Relaxed structures from a DFT study of the etch step CF3I(g) → CF3 (on 1 O) + I (on 1 Al), with the surface's O-Al and O-Al formed (CF3I breaking its C-I bond) on bare α-Al2O3(0001)

They can include metastable forms, forms that only their symmetry keeps from distorting, and reference structures, such as a clean host or a free molecule. Many lattices were held, and may come from another functional. Learned potentials proposed many of the starting structures, and made any amorphous part.

A slab (56 Al, 1 C, 3 F, 1 I and 84 O atoms), relaxed in r2SCAN+rVV10 with the first 35 atoms held:
145
Lattice="12.5758 0 0 -6.2879 10.891 0 0 0 25" pbc="T T F"
Al 0.001 0 6
Al 8.085 1.556 6
Al 3.594 3.112 6
Al -0.897 4.668 6
Al 7.187 6.224 6
Al 2.696 7.78 6
Al -1.796 9.335 6
O 11.002 0.59 6.137
O 1.299 1.069 6.137
O 3.871 1.453 6.137
O 6.511 2.146 6.137
O 9.383 2.625 6.137
O -0.621 3.009 6.137
O 2.019 3.702 6.137
O 4.892 4.181 6.137
O 7.464 4.565 6.137
O -2.472 5.258 6.137
O 0.401 5.737 6.137
O 2.972 6.121 6.137
O 5.612 6.814 6.137
O -4.091 7.293 6.137
O -1.519 7.677 6.137
O 1.121 8.369 6.137
O 3.994 8.848 6.137
O 6.565 9.233 6.137
O -3.37 9.925 6.137
O -0.498 10.404 6.137
O 2.074 10.789 6.137
Al 5.391 1.038 7.002
Al 0.899 2.594 7.002
Al 8.984 4.149 7.002
Al 4.492 5.705 7.002
Al 0.001 7.261 7.002
Al -4.491 8.817 7.002
Al 3.594 10.373 7.002
Al 2.695 0.52 7.282
Al 10.781 2.075 7.282
Al 6.288 3.631 7.281
Al 1.797 5.185 7.282
Al -2.694 6.742 7.281
Al 5.391 8.298 7.281
Al 0.899 9.854 7.281
O 4.278 0.062 8.28
O 6.791 0.561 8.28
O 9.594 0.933 8.28
O -0.215 1.619 8.277
O 2.3 2.116 8.278
O 5.103 2.489 8.281
O 7.87 3.175 8.28
O 10.381 3.674 8.277
O 0.613 4.046 8.278
O 3.382 4.734 8.277
O 5.894 5.229 8.28
O 8.696 5.601 8.28
O -1.112 6.286 8.28
O 1.402 6.785 8.281
O 4.206 7.158 8.281
O 6.973 7.841 8.28
O -3.089 8.339 8.28
O -0.286 8.712 8.28
O 2.481 9.398 8.281
O 4.995 9.896 8.28
O -4.776 10.264 8.276
Al 0.006 0.003 9.171
Al 8.085 1.557 9.176
Al 3.591 3.115 9.173
Al -0.897 4.663 9.173
Al 7.187 6.223 9.176
Al 2.697 7.78 9.176
Al -1.795 9.335 9.176
Al 5.389 1.039 9.577
Al 0.9 2.593 9.596
Al 8.984 4.15 9.576
Al 4.493 5.705 9.576
Al 0.002 7.258 9.575
Al -4.49 8.816 9.575
Al 3.596 10.374 9.576
O 8.376 0.105 10.477
O 11.175 0.475 10.475
O 1.114 0.961 10.457
O 3.882 1.661 10.475
O 6.684 2.031 10.476
O 9.199 2.534 10.477
O -0.619 3.223 10.461
O 2.206 3.595 10.459
O 4.708 4.091 10.478
O 7.477 4.772 10.476
O -2.301 5.142 10.478
O 0.217 5.644 10.475
O 2.987 6.328 10.479
O 5.786 6.699 10.477
O 8.3 7.2 10.477
O -1.503 7.882 10.477
O 1.294 8.253 10.477
O 3.809 8.758 10.478
O 6.58 9.436 10.475
O -3.197 9.809 10.477
O -0.683 10.312 10.475
Al 2.687 0.529 11.471
Al 10.793 2.077 11.471
Al 6.286 3.63 11.474
Al 1.797 5.174 11.471
Al -2.69 6.739 11.474
Al 5.393 8.3 11.474
Al 0.899 9.855 11.474
Al 0.009 0.009 11.745
Al -0.887 4.657 11.75
Al 8.089 1.558 11.754
Al 3.58 3.11 11.752
Al 7.188 6.222 11.755
Al 2.695 7.777 11.755
Al -1.797 9.338 11.754
O 6.967 0.449 12.618
O 9.61 1.144 12.617
O -0.387 1.529 12.607
O 2.457 2.007 12.608
O 5.107 2.699 12.617
O 7.684 3.08 12.618
O -2.009 3.556 12.626
O 0.631 4.238 12.605
O 3.191 4.633 12.627
O 6.07 5.113 12.619
O 8.709 5.809 12.618
O -1.295 6.183 12.617
O 1.577 6.665 12.619
O 4.217 7.367 12.619
O 6.787 7.746 12.619
O -2.91 8.223 12.618
O -0.276 8.923 12.617
O 2.295 9.303 12.618
O 5.178 9.787 12.618
O -4.765 10.479 12.618
O -2.201 10.862 12.618
Al 5.389 1.039 12.733
Al 8.988 4.148 12.724
Al 4.493 5.704 12.723
Al 0 7.26 12.718
Al -4.487 8.816 12.717
Al 3.598 10.373 12.718
Al 0.896 2.593 12.945
F 11.051 0.729 15.433
F -5.848 10.719 15.438
I 0.582 2.724 15.751
C -0.326 0.746 15.99
F 12.129 0.5 17.291

A slab (56 Al, 1 C, 3 F, 1 I and 84 O atoms), relaxed in r2SCAN+rVV10 with the first 35 atoms held:
145
Lattice="12.5758 0 0 -6.2879 10.891 0 0 0 25" pbc="T T F"
Al 0.001 0 6
Al 8.085 1.556 6
Al 3.594 3.112 6
Al -0.897 4.668 6
Al 7.187 6.224 6
Al 2.696 7.78 6
Al -1.796 9.335 6
O 11.002 0.59 6.137
O 1.299 1.069 6.137
O 3.871 1.453 6.137
O 6.511 2.146 6.137
O 9.383 2.625 6.137
O -0.621 3.009 6.137
O 2.019 3.702 6.137
O 4.892 4.181 6.137
O 7.464 4.565 6.137
O -2.472 5.258 6.137
O 0.401 5.737 6.137
O 2.972 6.121 6.137
O 5.612 6.814 6.137
O -4.091 7.293 6.137
O -1.519 7.677 6.137
O 1.121 8.369 6.137
O 3.994 8.848 6.137
O 6.565 9.233 6.137
O -3.37 9.925 6.137
O -0.498 10.404 6.137
O 2.074 10.789 6.137
Al 5.391 1.038 7.002
Al 0.899 2.594 7.002
Al 8.984 4.149 7.002
Al 4.492 5.705 7.002
Al 0.001 7.261 7.002
Al -4.491 8.817 7.002
Al 3.594 10.373 7.002
Al 2.695 0.52 7.282
Al 10.781 2.075 7.282
Al 6.289 3.631 7.281
Al 1.797 5.186 7.281
Al -2.694 6.742 7.281
Al 5.391 8.298 7.281
Al 0.899 9.854 7.281
O 4.278 0.062 8.28
O 6.791 0.561 8.281
O 9.594 0.933 8.281
O -0.215 1.619 8.278
O 2.3 2.115 8.277
O 5.103 2.49 8.28
O 7.87 3.175 8.28
O 10.38 3.674 8.276
O 0.612 4.045 8.277
O 3.383 4.734 8.276
O 5.894 5.229 8.28
O 8.696 5.601 8.28
O -1.112 6.286 8.28
O 1.402 6.785 8.28
O 4.206 7.158 8.281
O 6.972 7.841 8.28
O -3.089 8.339 8.281
O -0.286 8.712 8.28
O 2.481 9.399 8.28
O 4.995 9.896 8.28
O -4.777 10.264 8.277
Al 0.006 0.002 9.173
Al 8.085 1.557 9.176
Al 3.59 3.114 9.171
Al -0.897 4.663 9.172
Al 7.188 6.223 9.176
Al 2.696 7.78 9.176
Al -1.795 9.335 9.176
Al 5.389 1.038 9.577
Al 0.9 2.593 9.595
Al 8.984 4.15 9.577
Al 4.493 5.705 9.574
Al 0.001 7.259 9.576
Al -4.49 8.816 9.577
Al 3.596 10.374 9.575
O 8.376 0.104 10.478
O 11.174 0.476 10.476
O 1.113 0.962 10.46
O 3.883 1.66 10.474
O 6.684 2.031 10.476
O 9.198 2.534 10.478
O -0.621 3.222 10.459
O 2.207 3.595 10.455
O 4.71 4.092 10.477
O 7.477 4.772 10.476
O -2.301 5.142 10.477
O 0.216 5.643 10.473
O 2.987 6.328 10.477
O 5.784 6.699 10.478
O 8.3 7.199 10.476
O -1.505 7.883 10.476
O 1.293 8.254 10.476
O 3.808 8.759 10.478
O 6.58 9.437 10.477
O -3.198 9.81 10.478
O -0.684 10.312 10.476
Al 2.687 0.528 11.472
Al 10.792 2.078 11.472
Al 6.287 3.63 11.474
Al 1.795 5.173 11.468
Al -2.691 6.739 11.474
Al 5.393 8.302 11.474
Al 0.898 9.854 11.474
Al 0.007 0.011 11.75
Al 3.582 3.111 11.747
Al -0.888 4.657 11.749
Al 8.088 1.558 11.755
Al 7.19 6.223 11.755
Al 2.694 7.776 11.755
Al -1.799 9.338 11.754
O 6.966 0.448 12.617
O 9.61 1.144 12.619
O -0.39 1.532 12.61
O 2.459 2.01 12.603
O 5.107 2.7 12.617
O 7.684 3.08 12.619
O -2.01 3.557 12.626
O 0.632 4.236 12.6
O 3.191 4.634 12.619
O 6.071 5.114 12.619
O 8.709 5.809 12.619
O -1.295 6.183 12.616
O 1.576 6.664 12.617
O 4.216 7.368 12.618
O 6.787 7.747 12.618
O -2.913 8.224 12.618
O -0.277 8.921 12.617
O 2.293 9.302 12.617
O 5.176 9.787 12.617
O -4.768 10.481 12.625
O -2.202 10.862 12.618
Al 5.388 1.04 12.729
Al 8.988 4.148 12.728
Al 4.493 5.705 12.707
Al 0 7.259 12.724
Al -4.49 8.819 12.727
Al 3.595 10.371 12.713
Al 0.898 2.591 12.944
F 2.068 5.182 15.447
F 3.508 3.572 15.486
I 0.775 2.582 15.746
C 2.392 4.038 16.013
F 2.566 4.224 17.319
